Simulation summary

[hybrid DFT (HSE06)] SrCa3Hf4Sb8 (R-3m), under an applied pressure of 2 GPa: density of states within about 0.4 eV of the Fermi level = 0.161 states/eV per atom
[DFT (PBEsol)] NbVF6 (I4/mmm): density of states within about 0.4 eV of the Fermi level = 0.514 states/eV per atom, largest spin moment on one atom = 2.236 μB